Simulation summary

RPBE//rev-vdW-DF2 predicts that the reaction AlH3(N(CH3)3)* → AlH3* + N(CH3)3* on Ru(0001) precovered with 2.5 acac per nm² (1.59 nm² cell, acac: acetylacetonate) (remark: the barrier may be too high, as the path starts above the reactants' lowest state; only an estimate, as no saddle converged; the clean surface's cell may differ in width) has a transition-state energy relative to that on the clean surface, both referenced to the gas phase of 1.44 eV.
r2SCAN+rVV10//rev-vdW-DF2 gives the reaction of adsorbed MoOCl4 with adsorbed B to give adsorbed MoOCl3 and adsorbed BCl on Mo(321) pre-covered with 16.2 B atoms per nm² (1.11 nm² of surface per periodic cell) (remark: the same calculation in rev-vdW-DF2 missed its lab check on clean surfaces' barriers; the surface itself rearranges; the search may have missed a lower arrangement of the layer; the clean surface's value is doubtful) a transition-state energy relative to that on the clean surface, both referenced to the gas phase of 3.46 eV.